monoclinic Sr<sub>2</sub>Zr<sub>2</sub>Ir<sub>4</sub>Ga (No. 12) / PET-OMat-S (machine-learned potential) / bulk modulus: 104 GPa
rhombohedral K<sub>4</sub>CdP<sub>2</sub> (No. 166) / r2SCAN / bulk modulus: 18 GPa
rhombohedral Li<sub>3</sub>NbTeS<sub>3</sub> (No. 160) / PBEsol / bulk modulus: 11 GPa
Hf2AlRu3 (P-3m1) / PET-OMAD-S (machine-learned potential) / bulk modulus: 199 GPa
cubic LaSc<sub>3</sub> (No. 221) / MACE-MPA-0 (machine-learned potential) / bulk modulus: 47 GPa
monoclinic In<sub>3</sub>Ga<sub>3</sub>B<sub>2</sub>N<sub>8</sub> (No. 8) / PET-MAD-S 1.6 (machine-learned potential) / bulk modulus: 178 GPa
Cu2InAl3 (Fmm2) / PET-OMat-S (machine-learned potential) / bulk modulus: 83 GPa
trigonal HfTiVN<sub>3</sub> (No. 156) / PBE (remark: doubtful) / bulk modulus: 267 GPa
trigonal CoPt<sub>3</sub>Cu<sub>2</sub> (No. 156) / MACE-MPA-0 (machine-learned potential) / bulk modulus: 205 GPa
orthorhombic ordered Sn<sub>0.5</sub>Ge<sub>0.5</sub>O<sub>2</sub> (No. 65) / PBE / bulk modulus: 173 GPa
orthorhombic VSn<sub>3</sub>O<sub>8</sub> (No. 71) / SevenNet-0 (machine-learned potential) / bulk modulus: 172 GPa
HfTiSi4 (Amm2) / PET-MAD-S 1.6 (machine-learned potential) / bulk modulus: 130 GPa
trigonal CdZn<sub>5</sub>S<sub>3</sub>O<sub>3</sub> (No. 156) / r2SCAN / bulk modulus: 96 GPa
orthorhombic Pt<sub>2</sub>Pd<sub>2</sub>AlZn<sub>3</sub> (No. 42) / SevenNet-0 (machine-learned potential) (remark: doubtful: it relaxed to a cell whose proportions differ from the given one's by over 8%) / bulk modulus: 134 GPa
rhombohedral Pb<sub>2</sub>CGe (No. 160) / PET-OMat-S (machine-learned potential) / bulk modulus: 45 GPa
Ga2Al2PAs3 (Amm2) / MACE-MPA-0 (machine-learned potential) / bulk modulus: 78 GPa
monoclinic InGa<sub>3</sub>Al<sub>4</sub>P<sub>6</sub>As<sub>2</sub> (No. 8) / GFN1-xTB (tight binding) / bulk modulus: 69 GPa
CrMo3C2N2 (P-6m2) / SevenNet-l3i5 (machine-learned potential) / bulk modulus: 357 GPa
Th (Fm-3m) / PBEsol / bulk modulus: 62 GPa; vs measured: bulk modulus = 57.7 GPa (cubic, single crystal, 293 K, from single-crystal elastic constants)
indium gallium aluminum nitride (InGaAl4N6) (Pm) / SevenNet-0+D3(BJ) (machine-learned potential) / bulk modulus: 192 GPa
trigonal Ca<sub>2</sub>Mg<sub>4</sub>AsBi<sub>3</sub> (No. 156) / PBEsol / bulk modulus: 41 GPa
orthorhombic ordered Ga<sub>0.2</sub>Al<sub>0.8</sub>N (No. 44) / MACE-MPA-0 (machine-learned potential) / bulk modulus: 192 GPa
trigonal HfZr<sub>2</sub>CN<sub>2</sub> (No. 164) / PBEsol / bulk modulus: 259 GPa
monoclinic Hg<sub>3</sub>ZnCdSeTe<sub>4</sub> (No. 8) / Stillinger-Weber (force field) / bulk modulus: 46 GPa